Calculated properties

| crystal | symmetry | system | functional | remark | result | observed |
|---|---|---|---|---|---|---|
| NaLi2O9 | Imm2 | - | r²SCAN | - | near-Fermi-level density of states (DOS, window half-width ≈ 0.4 eV) 0.250 states/eV per atom; Γ-point frequency of the computational cell's topmost phonon branch 1103 1/cm; enthalpy of mixing ΔH_mix from the Imm2 end members LiO3 and NaO3 1.764 meV/atom | - |
| Zr3MoC2N2 | #187 | - | r2SCAN+D3(BJ)-ATM | - | near-Fermi-level density of states (DOS, window half-width ≈ 0.2 eV) 0.218 states/eV per atom | - |
| Na2HgSe2 | #139 | - | r²SCAN | - | static k value 7.1 | - |
| RbLiSeO4 | #216 | - | PBEsol | - | polycrystalline shear modulus in the Voigt-Reuss-Hill approximation 8.43 GPa; VRH-averaged elastic modulus E 23.49 GPa; C11 39.44 GPa; C12 35.05 GPa; C44 18.86 GPa | - |
| SnHgSe2 | R3m | - | r2SCAN+rVV10 | - | unit cell dimension a 4.159 Å; c 23.91 Å; density ρ 6.636 g/cm3; mean nearest-neighbour distance 2.674 Å | - |
| LaPdP | #109 | - | HSE06 | - | volume per atom 21.1 Å³/atom | - |
| CdSbBr | #11 | - | PET-OMAD-S+D3(BJ) (machine-learned potential) | doubtful: this method may have relaxed the cell to another structure than the given one | polycrystalline shear modulus in the Voigt-Reuss-Hill approximation 13.29 GPa; VRH-averaged elastic modulus E 34.38 GPa | - |
| mercuric selenide (HgSe) | #62 | -0.75% biaxial strain in the (100) plane | r2SCAN+rVV10 | - | calculated bandgap energy 0.37 eV | unstrained HgSe (F-43m): band gap 0.0 eV (zero-gap material) |
| MgBe2As2 | #164 | - | r2SCANh | - | calculated bandgap energy 1.28 eV | - |
| Ag2AlBTeSe3 | #1 | - | PBEsol | - | polycrystalline shear modulus in the Voigt-Reuss-Hill approximation 20.71 GPa; VRH-averaged elastic modulus E 54.99 GPa; Γ-point frequency of the computational cell's topmost phonon branch 556.1 1/cm; enthalpy of mixing ΔH_mix from the I-4 end members Ag2AlBSe4 and Ag2AlBTe4 7.855 meV/atom; Hill-averaged Poisson ratio 0.328; polycrystalline longitudinal sound velocity 3.750 km/s | - |
| MgCd4O5 | I-4 | -2.25% uniaxial strain along [001], other dimensions held | TASK | - | calculated min. direct gap 1.534 eV | - |
| D019 WCo3 | #194 | +3% biaxial strain in the (10-10) plane | BEEF-vdW | - | near-Fermi-level density of states (DOS, window half-width ≈ 0.2 eV) 0.763 states/eV per atom; degree of spin polarisation around EF -11.58 %; max. atomic spin moment ms 0.508 μB; strain energy per atom 31.60 meV/atom; mean in-plane stress σ∥ (positive = tensile) 13.62 GPa | - |
| SrMgZnAl | #216 | at 1.5 GPa | HSE06 | - | volume per atom 22.9 Å³/atom | - |
| SrCo2GeP | I4mm | - | r²SCAN | - | unit cell dimension a 3.773 Å; c 12.03 Å; density ρ 5.993 g/cm3; mean nearest-neighbour distance 2.404 Å | - |
| AlB3N4 | #115 | +1.2% biaxial strain in the (001) plane | LDA | - | calculated min. direct gap 3.265 eV | - |
| Ga4AlPAs4 | #160 | -0.75% biaxial strain in the (0001) plane | HSE06 | - | lattice strain Δd/d0 of the (0001) planes 0.337 % | - |